1. Si(100)-2×1 surface saturated with H–Si–Si–OH dimers, all oriented the same way within a row, C atom (in C8H25N4Zr; bonded to 3 H and N; one of 8 alike) of reacted Zr(NMe2)4 (turned into C8H25N4Zr (with H from the slab, on O)), adsorbate coverage of 0.85 per nm²: r2SCAN+rVV10 (remark: other products may be lower) d(C–H) 1.10 Å, d(C–N) 1.45 Å, height above the topmost non-hydrogen atom of the adsorbate-free surface 1.9 Å
2. a-SiO2 slab with 4.1 surface OH per nm², reaction O-H* + SiHCl3 → O-SiHCl2* + HCl, A = 1.45 nm² per cell: r2SCAN+rVV10 (remark: one patch of a glass that a learned potential made; the reference surface relaxed to a lower form; the slab has a lower form) q_Bader of the reacting O atom at the transition state -1.58 e, q_Bader of the reacting H atom at the transition state 0.69 e, q_Bader of the reacting Si atom at the transition state 3.01 e, q_Bader of the reacting Cl atom at the transition state -0.74 e
3. cubic LaPd3S4 [Pm-3n], r²SCAN geometry: r2SCAN+SOC average Fermi velocity 3.35 ×10⁵ m/s
4. Hf–O bond cleavage in Hf(OH)3-OHf(OH)3 (a cluster model of HfO2) by Cl⁻ in aqueous solution, explicit solvation by 3 further H2O, 1 mol dm⁻³ etchant, mechanism in which the metal first coordinates the new ligand: ωB97M-V/SMD//B3LYP-D4 (remark: this method missed its lab check; the metal has fewer neighbors than in many solids, so may react far more easily than its film; the metal may hold too few waters; ωB97M-V's barriers on metals are below measured ones; forms with a further bridge, which can be much lower, were left out) in vacuo electronic energy contribution to the free energy of activation at 25 °C 61.3 kJ mol⁻¹, contribution of implicit solvation to the free energy of activation at 25 °C -5.0 kJ mol⁻¹, ΔZPVE term in ΔG‡ (25 °C) 4.2 kJ mol⁻¹, ΔH‡_thermal (25 °C, excl. ZPE) -4.2 kJ mol⁻¹, entropic contribution (−TΔS‡) to the Gibbs free energy of activation at 25 °C 7.9 kJ mol⁻¹
5. rock salt AlN with Mg on 4.17% of the cation sites and Sn on 4.17% of the cation sites, stress-free, one quasi-random Al44Mg2Sn2N48 cell: DFT (LDA) (remark: the same calculation in r2SCAN+rVV10 missed its lab check) ΔE vs. wurtzite (B4) 218.6 meV per formula unit
6. a free-standing (101) film of 4 cation layers cut from polar orthorhombic (Pca21) Hf0.5Zr0.5O2, polar axis c, Hf and Zr in alternate planes, bare: one-shot HSE06 on r2SCAN+rVV10 orbitals and geometries (remark: not checked against measurements; includes the effect of the field from its faces' net charge) slab energy in excess of the bulk crystal divided by the total area of both surfaces 1.696 J/m2, total energy relative to the bulk m-phase (P21/c) 1040.3 meV per cation
7. gas-phase reaction Ag(NMe2) → Ag + NMe2: a collision-limit estimate on r2SCAN-D4//PBE0-D3(BJ) (remark: not checked against measurements) log10 of an upper bound on the high-pressure rate constant in s⁻¹ at 200 °C 4.4, log10 of an upper bound on the high-pressure rate constant in s⁻¹ at 300 °C 6.5, log10 of an upper bound on the high-pressure rate constant in s⁻¹ at 400 °C 7.9
8. gas-phase reaction AsH2(tBu) → AsH2 + tBu: a collision-limit estimate on ωB97M(2)//PBE0-D3(BJ) (remark: not checked against measurements) log10 of an upper bound on the high-pressure rate constant in s⁻¹ at 200 °C -8.0, log10 of an upper bound on the high-pressure rate constant in s⁻¹ at 300 °C -3.3, log10 of an upper bound on the high-pressure rate constant in s⁻¹ at 400 °C 0.0
9. amorphous In-Zn oxide (In:Zn = 1:2), Zn atom (bonded to 4 O at 1.90 to 2.05 Å), defect-free, quenched sample 1: DFT (r2SCAN) (remark: such values missed their lab check; a learned potential made the glass) QCC C_Q for Zn-67 -27.8 MHz, EFG tensor asymmetry 0.76
10. clean Ru(0001), reaction [C4H8O3P]H* + RuO4 → [C4H8O3P]ORuO2(OH)* at a full inhibitor layer of butylphosphonic acid (bound by BuPO3H2 → PC4H10O3* + ½ H2; 5.7 per nm²), at a gas pressure of 10 Pa, in a 1.57 nm² simulation cell: transition-state theory on rev-vdW-DF2//r2SCAN+rVV10 (remark: not checked against measurements; each molecule is taken to wait as the bound ion; the adsorbed precursor is ionized, so this holds only at about one per cell; the reference layer relaxed to a lower form; with estimated vibrations) log10 of the site-normalized net reaction rate in s⁻¹ at 150 °C, with competing channels neglected -5.2, log10 of the site-normalized net reaction rate in s⁻¹ at 250 °C, with competing channels neglected -4.1, log10 of the site-normalized net reaction rate in s⁻¹ at 350 °C, with competing channels neglected -3.5
11. isolated In atom dissolved interstitially in an amorphous Si-rich SiN:H dielectric (H atomic fraction 13%), charge state 0, averaged over the lowest-energy site in each cell: r2SCAN+rVV10 on r2SCAN geometries (remark: not checked against measurements; the glass is a bond-switching model; charge or spin leaves the guest in some cells) solution energy with respect to elemental bulk In 1.46 eV, incorporation energy relative to an isolated In atom -1.19 eV
12. interstitially incorporated Cu in amorphous GeS2, charge state +1, E_F at midgap, averaged over the lowest-energy site of each cell: HSE06 on r2SCAN geometries (remark: not checked against measurements; a learned potential made the glass; the guest binds to a flaw of the glass in some cells) incorporation energy relative to an isolated Cu atom -3.10 eV